Simulation summary

PET-OMAD-S (machine-learned potential) gives Ti3VSi4 [Pm] a bulk modulus of 152 GPa.
PBE+D3(BJ) predicts that SeS2 [C2] (-1% biaxial strain in the (010) plane) has a lattice constant a of 7.062 Å, a lattice constant b of 4.341 Å, a lattice constant c of 9.219 Å, a density of 3.364 g/cm³, a mean distance to the nearest neighbour of 2.141 Å and a shortest distance from Se to its first shell of neighbours of 2.268 Å.
DFT (PBEsol) predicts that CoCu [P-6m2] has a density of 9.312 g/cm³, a mean distance to the nearest neighbour of 2.461 Å, a lattice constant a of 2.461 Å, a lattice constant c of 4.166 Å and a mean distance from the Cu site to its 12 nearest neighbours of 2.491 Å.
PBE+D3(BJ) gives δ-HAlO2 [Pnnm] a formation energy of -2.35 eV/atom. Experiment gives Al2O3(H2O) (boehmite, Cmcm) a formation enthalpy of -1975.4 kJ/mol, or -2.5592 eV/atom (298 K).
vdW-DF gives Hf3Zr2B4N [R3m] a density of states within about 0.2 eV of the Fermi level of 0.362 states/eV per atom.
MACE-MPA-0 (machine-learned potential) predicts that PbAsO3 [Fm-3m] (under 2 GPa pressure) has a lowest optical phonon at the zone centre (negative if imaginary) of -155.1 cm⁻¹.
DFT (PBEsol) predicts that NaCl-type GdBi (+1.6% (111) biaxial strain) (remark: doubtful: the average over energy may be far from the value at the Fermi level itself, and can even change the other way) has a density of states within about 0.2 eV of the Fermi level of 0.215 states/eV per atom, a mean Fermi velocity of 3.611 10⁵ m/s and a spin polarisation near the Fermi level of -18.71 %.
DFT (PBE) gives RuCo2NiSi8 [R3m] (uniaxial [0001] strain of -3%) a lattice constant a of 3.847 Å, a lattice constant c of 37.51 Å, a density of 5.205 g/cm³, a mean distance to the nearest neighbour of 2.304 Å, a shortest distance from Co to its first shell of neighbours of 2.243 Å and a longest distance from Co to its first shell of neighbours of 2.348 Å.